First-principles data

[DFT (LDA)] RuPt2RhAl2 [P-4m2]: near-Fermi-level density of states (DOS, window half-width ≈ 0.2 eV) = 1.104 states/eV per atom
[DFT-PBEsol] Ag3CuPd2Sn2 [Amm2]: near-Fermi-level density of states (DOS, window half-width ≈ 0.2 eV) = 0.349 states/eV per atom, Hill-averaged shear modulus GH = 32.90 GPa, polycrystalline Young's modulus (Hill) = 90.99 GPa, VRH Poisson's ratio = 0.383, longitudinal wave velocity of the polycrystalline aggregate = 4.062 km s⁻¹, polycrystalline transverse sound velocity = 1.770 km s⁻¹
[DFT (LDA)] Ta2Mo [C2/m]: near-Fermi-level density of states (DOS, window half-width ≈ 0.2 eV) = 0.869 states/eV per atom, mean carrier speed at the Fermi energy = 5.327 10⁵ m/s, Drude ħω_p (rms average over x, y and z) = 7.508 eV, direction-averaged ρλ = 6.347 10⁻¹⁶ Ω m²
[DFT-PBEsol] Ta3CrRu4 [Im-3m]: near-Fermi-level density of states (DOS, window half-width ≈ 0.2 eV) = 0.725 states/eV per atom, spin polarization near the Fermi level = 44.33 %, Hill-averaged shear modulus GH = 77.27 GPa, polycrystalline Young's modulus (Hill) = 211.2 GPa, elastic tensor component C11 = 312.4 GPa, elastic tensor component C12 = 239.7 GPa
[DFT (r2SCAN)] Sr2ZnGa3Al4 [P-4m2], lattice fixed to that of La2ZnGa3Al4: near-Fermi-level density of states (DOS, window half-width ≈ 0.2 eV) = 0.226 states/eV per atom
[LDA+SOC] GaAg3 [P-6m2], lattice fixed to that of AuAg3: near-Fermi-level density of states (DOS, window half-width ≈ 0.2 eV) = 0.240 states/eV per atom
[DFT (LDA)] LaZr2Zn [P4/mmm]: near-Fermi-level density of states (DOS, window half-width ≈ 0.2 eV) = 0.766 states/eV per atom, mean carrier speed at the Fermi energy = 3.203 10⁵ m/s
[DFT (LDA)] MgFeNi2C [P4/mmm]: near-Fermi-level density of states (DOS, window half-width ≈ 0.2 eV) = 0.556 states/eV per atom, maximum site-projected spin moment = 0.000 μB
[r2SCAN+D3(BJ)] TaMoS3Se [P3m1]: near-Fermi-level density of states (DOS, window half-width ≈ 0.2 eV) = 0.404 states/eV per atom
[hybrid DFT (HSE06)] YGe2 [P6/mmm]: near-Fermi-level density of states (DOS, window half-width ≈ 0.2 eV) = 0.393 states/eV per atom, mean carrier speed at the Fermi energy = 8.115 10⁵ m/s
[optB88-vdW] Sn2NbTe2 [I4/mmm]: near-Fermi-level density of states (DOS, window half-width ≈ 0.2 eV) = 0.714 states/eV per atom
[v2-sregTM] Ru2Al3 [I4/mmm], strained +3.38% in shear between [100] and [001]: near-Fermi-level density of states (DOS, window half-width ≈ 0.2 eV) = 0.264 states/eV per atom
[DFT (LDA)] Sc2N [R-3m]: near-Fermi-level density of states (DOS, window half-width ≈ 0.2 eV) = 0.888 states/eV per atom, structural energy difference relative to the P63mc form = 3.41 meV atom⁻¹
[OFR2] Pt3Al [Pm-3m]: near-Fermi-level density of states (DOS, window half-width ≈ 0.2 eV) = 0.669 states/eV per atom, mean carrier speed at the Fermi energy = 3.885 10⁵ m/s
[r2SCAN-L] Zn4NiAu [P4/mmm]: near-Fermi-level density of states (DOS, window half-width ≈ 0.2 eV) = 0.302 states/eV per atom
[hybrid DFT (HSE06)] Al2RuGa3 [R-3m], lattice fixed to that of Mg2RuGa3: near-Fermi-level density of states (DOS, window half-width ≈ 0.2 eV) = 0.429 states/eV per atom
[OFR2] Ti6BAs2 [P-62m]: near-Fermi-level density of states (DOS, window half-width ≈ 0.2 eV) = 0.388 states/eV per atom
[DFT (r2SCAN)] GaP [P63/mmc], external pressure of 2 GPa: near-Fermi-level density of states (DOS, window half-width ≈ 0.2 eV) = 0.324 states/eV per atom, mean carrier speed at the Fermi energy = 7.096 10⁵ m/s
[rVV10] Ga5PBi2Sb2 [R3m]: near-Fermi-level density of states (DOS, window half-width ≈ 0.2 eV) = 0.098 states/eV per atom
[r2SCAN+rVV10] TaNiAl [Imma]: near-Fermi-level density of states (DOS, window half-width ≈ 0.2 eV) = 0.782 states/eV per atom
[hybrid DFT (HSE06)] TiPtPd2 [P4/mmm], lattice fixed to that of HfPtPd2 (remark: doubtful: the average over energy may be far from the value at the Fermi level itself, and can even change the other way): near-Fermi-level density of states (DOS, window half-width ≈ 0.2 eV) = 0.184 states/eV per atom, mean carrier speed at the Fermi energy = 4.987 10⁵ m/s
[DFT-PBEsol] ScLiGa2 [R-3m]: near-Fermi-level density of states (DOS, window half-width ≈ 0.2 eV) = 0.348 states/eV per atom, mean carrier speed at the Fermi energy = 5.285 10⁵ m/s, Hill-averaged shear modulus GH = 41.73 GPa, polycrystalline Young's modulus (Hill) = 103.1 GPa, elastic tensor component C11 = 129.3 GPa, elastic tensor component C12 = 15.84 GPa
[OFR2] LuPt2Si2 [I4/mmm], on the lattice of LuCr2Si2: near-Fermi-level density of states (DOS, window half-width ≈ 0.2 eV) = 0.377 states/eV per atom
[r2SCAN+SOC] Sn2Te2SeS [Pm]: near-Fermi-level density of states (DOS, window half-width ≈ 0.2 eV) = 0.180 states/eV per atom